DFT results

With r2SCAN meta-GGA, we obtain for an O atom (bonded to 1 In, 2 Ga and 1 Zn; to 2 Ga and 1 Zn without the defect; 2.51 Å from the defect) at interstitial H (charge -1; as H on metal; nearest metals Ga at 1.6 Å, Zn at 2.4 Å, Zn at 2.4 Å, Zn at 2.8 Å and In at 3.0 Å) in low-density a-InGaZnO4 (ρ = 5.24 g/cm³) (remark: such values missed their lab check; a learned potential made the glass; usually not the lowest form at this charge; the sign means little, as η is near 1) an oxygen-17 quadrupolar coupling C_Q of -2.76 MHz and an electric-field-gradient (EFG) asymmetry η of 0.92.